formula  symmetry  system  theory  remark  result
Pb4CdSTe4  R-3m, #166  at 6 GPa  CAM-B3LYP  -  calculated E_g (direct) 3.086 eV
Pd2CuAl  Cmmm  -  LDA  doubtful: it includes the strain energy of another functional's geometry  ΔE_f -0.60 eV/atom
Lu3ScB8  P6/mmm  +1% biaxial strain in the (11-20) plane  r²SCAN+SOC  -  DOS within ~0.4 eV of E_F 0.267 states/eV per atom; strain energy E_s 3.183 meV per atom; mean biaxial stress (tension positive) 4.580 GPa
KY2NbO6  R3  -  PBEsol  doubtful  harmonic mean of the directional hole effective masses 2.508 mₑ